DFT results

PbGe₂Br₆ in C2/m was studied in r²SCAN (remark: doubtful: the cells may differ in a second way, such as a distortion that only some of them made, so their differences needn't come from the stated change), where its orientationally averaged effective hole mass (harmonic average) equals 4.712 m₀.